| formula | space group | system | theory | result | experiment |
|---|---|---|---|---|---|
| PdF2-type CoF₂ | - | - | spin-polarised G0W0@HSE06 | E(lowest unoccupied d) − E_CBM (G₀W₀/HSE06) 0.00 eV | - |
| orthorhombic Rb₂CuAs | Cmcm | - | HSEsol | calculated E_g^dir 1.70 eV; mass density 4.24 g/cm3; signed distance to the hull of all other phases (positive above) -25 meV per atom | - |
| Cu3Au-type ZrPt₃ | - | - | r²SCAN | net spin moment 0.00 Bohr magnetons per atom | - |
| triclinic K₂P₄S₁₁ | P1 | - | DD-r2SCANH | DD-r²SCANH direct–fundamental gap difference E_g,dir − E_g 0.05 eV | - |
| tetragonal TlSr₂TaO₆ | I4/m | - | r2SCANh | calculated E_g^dir 3.78 eV; mass density 7.85 g/cm3; signed distance to the hull of all other phases (positive above) 19 meV per atom | - |
| monoclinic BrCl₃O | P2₁/m | - | rev-vdW-DF2 | mass density 2.53 g/cm3 | - |
| orthorhombic CaCdMn₂O₆ | Pmn2₁ | - | r²SCAN | volume per atom 10.2 Å3/atom | - |
| FeBeB | Cmcm | - | r²SCAN | volume per atom 8.0 Å3/atom | - |
| triclinic As₃S₆I | P1̄ | - | r2SCAN+D4 | formation energy -0.05 eV/atom | - |
| VCl5 | C2/m | - | r2SCAN+D4 | formation energy -1.25 eV/atom | - |
| tetragonal Tl₂HgHfS₄ | I4̄2m | - | r2SCAN+rVV10 | mass density 7.55 g/cm3; signed distance to the hull of all other phases (positive above) 101 meV per atom; atomization energy per atom 3.89 eV/atom | - |
| rhombohedral ScInO₃ | R3̄ | - | r²SCAN | mass density 5.65 g/cm3; signed distance to the hull of all other phases (positive above) 37 meV per atom; atomization energy per atom 5.81 eV/atom | - |
| NdVO4 | I41/amd | - | PET-OMat corrected by r2SCAN, by classical dynamics at 300 K | α_L(300 K) from MD with a DFT-corrected MLIP 4.9 10⁻⁶/K | - |
| rhombohedral Cs₂HgZnF₆ | R3̄m | - | r²SCAN | r2SCAN-calculated ε_inf 2.82 | - |
| rhombohedral C₃O₃N₃Cl₃ | R3̄c | - | r2SCAN+D4 | volume per atom 16.6 Å3/atom | - |
| rhombohedral Gd₂H₄Te | R3̄m | - | r²SCAN | formation energy -0.94 eV/atom | - |
| monoclinic IrTeBr | C2/m | - | r2SCAN+rVV10 | mass density 8.53 g/cm3; signed distance to the hull of all other phases (positive above) 45 meV per atom; atomization energy per atom 4.16 eV/atom | - |
| monoclinic Y₄Ag₄O₉ | Pm | - | r²SCAN | formation energy -2.29 eV/atom | - |
| orthorhombic CuHgSeCl | Pbam | - | GGA-PBE | calculated electronic band gap 0.64 eV | - |
| L12 HfRh₃ | - | spin-paired calculation | r²SCAN | mass density 13.47 g/cm3; atomization energy per atom 6.45 eV/atom; electronic DOS g(E_F) 0.802 per eV per atom | - |
| Y3O3(BO3) | R3c | - | HSE06 | net spin moment 0.00 Bohr magnetons per atom | - |
| orthorhombic HgF₂ | Cmce | - | r²SCAN | mass density 8.94 g/cm3; atomization energy per atom 2.31 eV/atom | HgF2 (Fm-3m): cohesive energy 2.25 eV per atom (heats of formation) |
| cubic BaPdF₂ | Fm3̄m | - | GGA-PBE | calculated E_g^dir 0.08 eV | - |
| rhombohedral CoMnF₆ | R3̄ | - | GGA-PBE | formation energy -2.14 eV/atom | - |